DFT results

Crystal & Space group & System & Functional & Remark & N 1s core-electron binding energy shift (ΔCEBE) relative to the pristine lattice [eV] \\
\hline
wurtzite GaN & P63mc & Sc on Ga's site next to interstitial F, charge -1, atom: N with 3 Ga at 1.90 to 1.97 Å and 1 Sc at 2.11 Å, 2.1 Å from the defect & HSE06 ΔSCF on r2SCAN geometries & such values missed their lab check & -1.13 \\